Simulation summary

When the (100) surface of ScCuB (Cmcm) (5.1 Å film) is calculated with r2SCAN meta-GGA, the E_surf is 2.34 J m⁻². When monoclinic cadmium lead sulfide (CdPb5S6) (C2/m, no. 12) is calculated with GGA-PBEsol, the Voigt–Reuss–Hill shear modulus is 28.23 GPa, the Young's modulus E in the Hill approximation is 73.32 GPa, the maximum zone-centre vibrational frequency of the computational cell is 243.3 1/cm, the energy of mixing ΔE_mix (reference states: PbS and CdS, both in space group Fm-3m) is 12.52 meV atom⁻¹, the ν_VRH is 0.298 and the polycrystalline longitudinal sound velocity is 3.617 km s⁻¹.